Calculated properties

Q: What does PET-MAD-S 1.6 (machine-learned potential) give for Pd2Pt2GeSi3 (Pm)?
A: The V/N is 15 Å³ per atom.